Ag<sub>3</sub>Po<sub>2</sub> (Immm, no. 71) | r²SCAN | theoretical density: 9.70 g cm⁻³ | energy relative to competing phases: 90 meV atom⁻¹ | cohesive energy per atom: 2.51 eV/atom | density of states at the Fermi level: 0.33 per eV per atom
Sc<sub>12</sub>Ti<sub>12</sub>Ta<sub>8</sub>C<sub>31</sub> (Pm-3m, no. 221) | r²SCAN (remark: the magnetic order is undecided) | magnetic moment per atom: 0.02 μ_B/atom
SbAsOSeS (P2<sub>1</sub>/c, no. 14) | r2SCAN+D4 | shear modulus G: 13 GPa | modulus of elasticity: 32 GPa
(10-13) ScHfRe<sub>3</sub>Al surface (P6<sub>3</sub>mc, no. 186) | r²SCAN | specific surface energy: 2.67 J/m²
Cs<sub>20</sub>As<sub>4</sub>PoS<sub>15</sub>F<sub>8</sub> (Cm, no. 8) | HSEsol | calculated band gap: 2.43 eV
USc6C6 (R-3) | r2SCANh | magnetic moment per atom: 0.00 μ_B/atom
Mg2Ir5ZnB2 (P4/mbm), (110) surface | r²SCAN | specific surface energy: 1.90 J/m²
orthorhombic caesium lead chloride (Pnma, no. 62), ion: Cl, by: vacancy, directions: 3 | a search for hops corrected in HSE06 (with a learned potential, which alone relaxed some or all structures) | HSE06 migration energy for three-dimensional vacancy-mediated Cl diffusion: 0.27 eV
Rb<sub>3</sub>MgRh<sub>3</sub>Sn<sub>3</sub>O<sub>14</sub> (P1, no. 1) | r²SCAN | largest site-resolved magnetic moment: 0.37 Bohr magnetons | net magnetization: 0.00 T
Ac<sub>2</sub>C<sub>2</sub>N (C2/m, no. 12) | r2SCAN+rVV10 | formation enthalpy: -0.66 eV/atom
Ti<sub>4</sub>N<sub>3</sub> (I4/mmm, no. 139), Cu in dilute solid solution | r²SCAN | E<sub>sol</sub>(Cu): 2.70 eV | solution energy of Cu at the solubility limit: 2.72 eV | volume change per Cu solute atom: 11.7 Å^3 | ΔH<sub>sol</sub>(saturation) − ΔH<sub>sol</sub>(elemental reference): 0.02 eV
Cs<sub>8</sub>Ta<sub>8</sub>Si<sub>8</sub>PoS<sub>39</sub> (P1, no. 1) | HSEsol | V/N: 26.0 Å³/atom
La4IrCu2Si3HI (R3m) | r²SCAN | largest site-resolved magnetic moment: 0.11 Bohr magnetons | net magnetization: 0.02 T | abs((N_↑ − N_↓)/(N_↑ + N_↓)) at E<sub>F</sub>: 20 % | magnetic energy difference ΔE = E<sub>other</sub> − E<sub>FM</sub> (lowest-energy other order): 9 meV per magnetic atom
SmMgGe (I4/mmm) | r²SCAN | formation enthalpy: -0.76 eV/atom
Ge<sub>3</sub>As<sub>2</sub>Te<sub>6</sub> (P6<sub>3</sub>mc, no. 186) | rev-vdW-DF2 | formation enthalpy: -0.03 eV/atom
MoRe<sub>4</sub>C<sub>3</sub> (P-6m2, no. 187), O in dilute solid solution | r²SCAN | ΔH<sub>sol</sub>(O on C site): -1.60 eV | enthalpy of solution of O substituting for C at the solubility limit: 1.52 eV | volume change per O atom substituting for C: 0.0 Å^3